Computed values

Compound; Symmetry; System; Method; Cell volume per atom [A^3/atom]
trigonal Hg2MgSSe2; P3m1; -; PET-MAD-S 1.6 (machine-learned potential); 27.4
monoclinic Al5NP3Sb; Cm; -; vdW-DF-C09; 19.7
orthorhombic ZrV2GaN; Cmcm; -; r2SCAN meta-GGA; 13.4
trigonal HfSnS2Te2; P3m1; -; r2SCAN+D3(BJ); 26.7
Fe2Co2Al; R-3m; -; DFT (PBEsol); 11.2
tetragonal AgAuIn4; P4/mmm; -; PET-OMat-S (machine-learned potential); 25.2
orthorhombic Zn6STe5; C222; -; r2SCAN meta-GGA; 26.9
cubic Co3Ni; Pm-3m; under an applied pressure of 6 GPa; MEAM (force field); 10.7
cubic InGa2; Fd-3m; -; DFT (PBEsol); 20.7
tetragonal Ag2InBS4; I-4; biaxially strained by +1% in the (001) plane; r2SCAN meta-GGA; 20.3
LaGaOS2; Pca21; -; r2SCAN meta-GGA; 20.2
trigonal Cd5HgTe6; P3m1; -; DFT (PBEsol); 34.2